DFT results

With AM05, we obtain for ordered Zr0.5Ti1.5NbN3 (space group P4/mmm) (uniaxially strained by +4.5% along [100]) a calculated VBM–CBM gap of 0.00 eV.
With DFT (LDA), we obtain for 1T-SnSe2 (space group P-3m1) (-0.5% biaxial strain in the (0001) plane) a softest optical mode frequency at q = 0 (negative if unstable) of 128.5 1/cm.
With DFT-PBE, we obtain for MoSi2C3 (space group P3m1) a unit-cell parameter a of 3.113 Å, a c lattice constant of 16.10 Å, a ρ of 4.626 g/cc and a mean NN distance of 1.916 Å.
In experiments on HfO2 (monoclinic, P21/c), the band gap is 5.7 eV. Calculations on the hafnium oxide HfO2 (space group Pca21) with DFT-HSE06 yield a calculated VBM–CBM gap of 5.94 eV.
Calculations on Sn2ZrTiO6 (space group P4/mmm) with DFT-PBEsol (remark: without LO-TO splitting) yield an ω_max(Γ) of 757 1/cm.
Calculations on MnFe2CoGe2 (space group P3m1) with DFT-PBE yield a near-Fermi-level density of states (DOS, window half-width ≈ 0.2 eV) of 0.623 states/eV per atom, an electron spin polarization in an energy window around EF of 68.33 % and a maximum atom-resolved spin moment of 3.072 μ_B.
Calculations on the titanium manganese oxide TiMnO4 (space group Cmmm) with PET-OMat-S (machine-learned potential) yield a bulk modulus B0 of 200 GPa.
Calculations on the indium gold oxide InAu7O4 (space group C2/m) with MACE-MPA-0 (machine-learned potential) (remark: doubtful: it relaxed to a cell whose proportions differ from the given one's by over 8%) yield an atomic volume of 18.9 Å^3/atom.
Calculations on ordered Mg0.5Zn0.5O (space group P-4m2) with DFT-PBE yield a ρ of 4.117 g/cc, a mean NN distance of 1.991 Å, a unit-cell parameter a of 3.284 Å, a c lattice constant of 4.551 Å and a mean distance between the magnesium site and the 4 closest atoms of 1.984 Å.
With DFT-PBEsol, we obtain for costibite (CoSbS) (biaxial ε∥ = -2%, (100) plane) a ΔE vs. the undeformed cell of 11.51 meV per atom and a mean biaxial stress (tension positive) of -5.716 GPa.
Calculations on the titanium manganese cadmium germanide Ti2Mn2CdGe7 (space group I-4m2) with DFT-PBE yield a formation enthalpy of -0.09 eV/atom.
With SevenNet-0 (machine-learned potential), we obtain for intermetallic MnCoNi4Al4 (space group P4mm) (biaxial ε∥ = +2%, (001) plane) an atomic volume of 12.0 Å^3/atom.